Calculations on hcp elemental magnesium (at 1 GPa) with PBEsol yield a volumetric strain of -2.480 %.

Calculations on tetragonal dilithium cyanamide (Li2CN2) (I4/mmm) (at 3 GPa) with PBEsol yield a volumetric strain of -5.541 %.